{"compound": "low-density non-crystalline InGaZnO4 (mass density 4.75 g/cm³)", "system": "O atom (of a hydroxyl; neighbours Ga at 1.87 Å (which has 4 O), Ga at 1.90 Å (4 O); H at 1.000 Å; 1.0 Å from the defect) at interstitial H (charge +1; as a hydroxyl; nearest metals Ga at 2.5 Å, Ga at 2.5 Å, Zn at 2.6 Å, In at 2.9 Å and In at 3.2 Å), broadening = 1 eV, energy calibrated to expt. ZnO peak", "method": "r2SCAN with half a core hole", "remark": "such values missed their lab check; a learned potential made the glass; the structure isn't a minimum in HSE06", "O K-edge XANES onset energy at σ = 0.25 Mb [eV]": 535.02, "centre of gravity of the oxygen K-edge X-ray absorption spectrum over 528–548 eV [eV]": 540.66, "O K-edge XAS peak position (1st of 2 peaks) [eV]": 539.4, "O K-edge XAS peak position (peak 2 of 2) [eV]": 541.1}
{"compound": "amorphous In-Zn oxide (In:Zn = 5:1)", "system": "O atom (neighbours Zn at 1.91 Å (which has 4 O), Zn at 1.94 Å (5 O), In at 2.07 Å (5 O), In at 2.34 Å (6 O)), defect-free, quenched sample 5, 1 eV broadening, energy scale calibrated to ZnO's measured peak", "method": "LAK with a full core hole on r2SCAN geometries", "remark": "such values missed their lab check; a learned potential made the glass", "O K-edge XANES onset energy at σ = 0.25 Mb [eV]": 531.72, "centre of gravity of the oxygen K-edge X-ray absorption spectrum over 528–548 eV [eV]": 538.63, "O K-edge XAS peak position (1st of 2 peaks) [eV]": 534.7, "O K-edge XAS peak position (peak 2 of 2) [eV]": 545.9}
{"compound": "amorphous GaZnO_x (Ga/Zn = 1/1)", "system": "O atom (neighbours Ga at 1.88 Å (which has 4 O), Zn at 1.97 Å (4 O), Ga at 2.00 Å (6 O)), pristine structure from quench run 7, 1 eV line broadening, absolute energy scale set by the measured peak of ZnO", "method": "LAK with a full core hole on r2SCAN geometries", "remark": "such values missed their lab check; a learned potential made the glass", "O K-edge XANES onset energy at σ = 0.25 Mb [eV]": 532.12, "centre of gravity of the oxygen K-edge X-ray absorption spectrum over 528–548 eV [eV]": 538.44, "O K-edge XAS peak position (1st of 4 peaks) [eV]": 534.9, "O K-edge XAS peak position (peak 2 of 4) [eV]": 538.2, "O K-edge absorption peak energy (3rd of 4 peaks) [eV]": 542.1, "O K-edge XAS peak position (4th of 4 peaks) [eV]": 544.5}